Computed values

compound, symmetry, case, theory, result
HfPt₂Si₂Ta, Pmn2₁, -, HSE06, density of states N(E) averaged over approximately EF ± 0.4 eV 0.352 states/eV per atom; excess enthalpy over a mechanical mixture of Pnma HfPtSi and Pnma TaPtSi 12.42 meV atom⁻¹
In₃ScSe₆Y₂, C2/m, "substitutional Pb impurity at the In site (site 2 of 2), 1/12 substitution", r2SCAN, cell parameter a 7.024 angstrom; unit-cell edge length b 12.21 angstrom; c 8.117 angstrom; average bond length at the dopant site (6 nearest neighbors) 3.265 angstrom; per-atom volume change ΔV/V0 0.220 %
B₂Co₂Hf, I4/mmm, "substitutional F impurity at the B site, 1/10 substitution", r2SCAN, cell parameter a 3.436 angstrom; c 8.662 angstrom; average bond length at the dopant site (5 nearest neighbors) 2.364 angstrom; per-atom volume change ΔV/V0 2.253 %
double perovskite lanthanum zinc titanate(0 1 0) surface, -, slab thickness = 11.2 Å, BEEF-vdW, ionisation energy 6.1 eV